{"compound": "InMe2(OiPr) adsorbed on α-cristobalite SiO2(101) with 4.9 single silanols per nm²", "system": "coverage 0.61 per nm², intact", "method": "r²SCAN+rVV10", "remark": "this method missed its lab check; counts from the monomer, though the vapour can be largely dimers; at best metastable, as a reacted form is lower in r2SCAN+rVV10", "adsorption energy E_ads (negative = exothermic) [eV]": -1.72}
{"compound": "adsorbed SiH2I2 on unpassivated Si(100) with a p(2×2) buckled-dimer reconstruction", "system": "coverage 0.85 per nm², intact", "method": "r²SCAN+rVV10", "remark": "this method missed its lab check; at best metastable, as a reacted form is lower in r2SCAN+rVV10", "adsorption energy E_ads (negative = exothermic) [eV]": -0.82}
{"compound": "GeCl4 on an amorphous Al2O3 film surface with [OH] = 7.2 nm⁻²", "system": "coverage 0.90 per nm², intact", "method": "r²SCAN+rVV10", "remark": "not checked against measurements; one small patch, and a learned potential made the glass; the surface is metastable, as it has a lower form; a bond of the surface opens", "adsorption energy E_ads (negative = exothermic) [eV]": -0.92}
{"compound": "NO on the (110) surface of molybdenum", "method": "rev-vdW-DF2", "remark": "this method missed its lab check", "E_ads (negative if bound) [eV]": -3.82, "formation energy E_f with respect to gaseous NH3, H2O and H2 [eV]": 0.39}